[r²SCAN] Sc at the Σ13 (510)[001] symmetric tilt grain boundary in bcc Mo, substituting for Mo 1.3 Å from the boundary plane, one solute atom per 0.76 nm² (remark: this method missed its lab check): segregation energy from a substitutional site in bulk Mo (negative if bound) = 0.05 eV
[r2SCAN+rVV10] Mn at the coincidence interface of Mo(110) with two sheets of graphene, substituting on the most open Mo site, one solute atom per 1.12 nm², matched at 16:22 surface cells, rotated by 6.2°, graphene strained by -0.1% and -2.6% (remark: not checked against measurements; an idealized interface, with no sites tried inside the graphene): segregation energy from a substitutional site in bulk Mo (negative if bound) = -0.61 eV
[r²SCAN] Zn segregant at the O-terminated Mo(110)/SiO2(0001) coincidence interface (SiO2 as α-quartz), ground-state interstitial site, one solute per 1.19 nm² of interface, 17:6 surface-cell match, rotation angle 4.7°, SiO2 under -0.9% and -4.3% in-plane strain (remark: not checked against measurements; an idealized interface, with no sites tried inside the SiO2; the partner has distorted): segregation energy from a substitutional site in bulk Mo (negative if bound) = -1.02 eV